Calculated properties

When a C atom (in C4H9AlO; bonded to 3 H and Al) of the adsorbed product of the step O-AlMe(OiPr)* + H → O-AlMe(OCMe2)* + H2 (earlier: AlMe2(OiPr) monomer binds at O-H and loses Me as CH4) on (101) face of alpha-cristobalite SiO$_2$ carrying 4.9 hydroxyls per square nanometre as single silanols (areal coverage of 0.61 per square nanometer) is calculated with PBEsol ΔSCF on r²SCAN+rVV10 geometries (remark: its lab check passed, but had no case like this; the product may have lower forms), the C 1s BE (vs. E$_{vac}$ of the adsorbate-free surface, one-point calibration to experiment) is 289.09 eV.